Task: estimate the r2SCAN+rVV10 result for polar orthorhombic (Pca21) HfO2 with Ce on 12.5% of the cation sites (clamped to the polar phase's (001) plane at +2% biaxial strain, in its own lowest orientation, one quasi-random Hf28Ce4O64 cell) (remark: not checked against measurements).
Answer: energy relative to the polar Pca21 film -13.7 meV per formula unit

Task: estimate the LAK on r2SCAN geometries result for an O atom (bonded to 3 Ga; 3.37 Å from the defect) at interstitial H (charge -1; as a hydroxyl; nearest metals Ga at 2.5 Å, In at 2.7 Å, Ga at 2.7 Å, Ga at 2.9 Å and Ga at 2.9 Å) in amorphous ternary oxide containing indium and gallium in a mole ratio of 1 to 5 (remark: such values missed their lab check; a learned potential made the glass; metals trap two of the electrons, and in HSE06 such forms are almost never as stable as charge +1).
Answer: quadrupole coupling C_Q of ¹⁷O 5.95 MHz

Task: estimate the r²SCAN result for the nitrogen vacancy with added hydrogen near the interface between Si3N4 and (001) silicon (2.1 Å into the a-Si3N4 from interface 1) (remark: one site in one model; a lower state of another sort isn't counted; includes a wider rearrangement of the stack; the defect moves or rebonds away from this site; not checked against measurements).
Answer: binding energy (positive if bound) relative to interstitial H 4.3 Å into the amorphous Si3N4 (Fermi level at the VBM of Si) 2.15 eV

Task: estimate the r2SCAN on r2SCAN+rVV10 geometries result for a surface Mo atom (bonded to O and 10 Mo, and to Cl of the adsorbate; 1.1 Å below the adsorbate-free surface's top heavy atom; one of 4 alike) beside reacted WCl5 (split into Cl4W (on Mo and O) and Cl (on Mo)) on Mo(110), with half a layer of O in threefold hollows (2×1) (coverage 0.89 per nm²) (remark: other products may be lower).
Answer: Bader charge of Mo (ground state) 0.51 e, Bader charge of Mo (with the core hole, counting its charge) 0.07 e and range of the initial-state Mo 3d5/2 shifts over the like atoms (highest less lowest) 0.17 eV